DFT results

According to HSE06 ΔSCF on r²SCAN+rVV10 geometries, a surface Ga atom (bonded to 3 N, and to C of the adsorbate; 0.1 Å above the adsorbate-free surface's top heavy atom) beside intact adsorbed C2H4 on bare GaN(10-10) (coverage 1.01 per nm²) (remark: its lab check passed, but had no case like this; its calibration, in a metal, may not carry over) has a BE(Ga 2p3/2) relative to E_vac of the surface prior to adsorption (single-line experimental calibration) of 1121.60 eV.
At the PBEsol ΔSCF on r²SCAN+rVV10 geometries level, a Ga atom (in C2H6GaO; bonded to O and C, and to 2 O of the surface) of the adsorbed product of the step O-GaEt2* + H2O → O-GaEt(OH)* + C2H6 (earlier: GaEt3 binds at O-H and loses Et as C2H6) on OH-terminated β-Ga₂O₃(010) with 5.8 terminal and 5.8 bridging hydroxyls per nm² (at a coverage of 0.73/nm²) (remark: its lab check passed, but had no case like this; its calibration, in a metal, may not carry over; the product may have lower forms) shows a BE(Ga 2p3/2) relative to E_vac of the surface prior to adsorption (single-line experimental calibration) of 1122.63 eV.